Computed values

1. Ca2Zr3O8 in C2/m: an optimally tuned hybrid (PBE-based, with a spin-orbit correction) calculated excess of the least direct gap over the band gap, by the optimally tuned hybrid 0.11 eV
2. La2O2Te in P-3m1: an optimally tuned hybrid (PBE-based, with a spin-orbit correction) calculated excess of the least direct gap over the band gap, by the optimally tuned hybrid 0.14 eV
3. monoclinic TiCu2Se3 in C2/m: an optimally tuned hybrid (PBE-based, with a spin-orbit correction) calculated excess of the least direct gap over the band gap, by the optimally tuned hybrid 0.23 eV
4. cubic ordered Mg0.25Zn0.75Se in P-43m: an optimally tuned hybrid (PBE-based, with a spin-orbit correction) calculated excess of the least direct gap over the band gap, by the optimally tuned hybrid 0.00 eV
5. cubic ordered Mg0.75Hg0.25Se in P-43m: an optimally tuned hybrid (PBE-based, with a spin-orbit correction) calculated excess of the least direct gap over the band gap, by the optimally tuned hybrid 0.00 eV
6. monoclinic ZrCu2Se2S in C2/m: an optimally tuned hybrid (PBE-based, with a spin-orbit correction) calculated excess of the least direct gap over the band gap, by the optimally tuned hybrid 0.28 eV
7. La2GaN3 in C2/c: an optimally tuned hybrid (PBE-based, with a spin-orbit correction) calculated excess of the least direct gap over the band gap, by the optimally tuned hybrid 0.12 eV
8. tetragonal AlAg2BS4 in I-4: an optimally tuned hybrid (PBE-based, with a spin-orbit correction) calculated excess of the least direct gap over the band gap, by the optimally tuned hybrid 0.19 eV
9. triclinic ordered Hf0.75Zr0.25O2 in P1: an optimally tuned hybrid (PBE-based, with a spin-orbit correction) calculated excess of the least direct gap over the band gap, by the optimally tuned hybrid 0.29 eV
10. defect chalcopyrite In2ZnTe4: an optimally tuned hybrid (PBE-based, with a spin-orbit correction) calculated excess of the least direct gap over the band gap, by the optimally tuned hybrid 0.00 eV
11. hexagonal RaAlBO3F2 in P-62c: an optimally tuned hybrid (PBE-based, with a spin-orbit correction) calculated excess of the least direct gap over the band gap, by the optimally tuned hybrid 0.08 eV
12. triclinic CuGe12Si16P3 in P1: an optimally tuned hybrid (PBE-based, with a spin-orbit correction) calculated excess of the least direct gap over the band gap, by the optimally tuned hybrid 0.19 eV
13. tetragonal YInP2O8 in I-4m2: an optimally tuned hybrid (PBE-based, with a spin-orbit correction) calculated excess of the least direct gap over the band gap, by the optimally tuned hybrid 0.00 eV
14. orthorhombic GaPSe2S2 in P222: an optimally tuned hybrid (PBE-based, with a spin-orbit correction) calculated excess of the least direct gap over the band gap, by the optimally tuned hybrid 0.25 eV
15. tetragonal AlAg2BSe4 in I-4: an optimally tuned hybrid (PBE-based, with a spin-orbit correction) calculated excess of the least direct gap over the band gap, by the optimally tuned hybrid 0.00 eV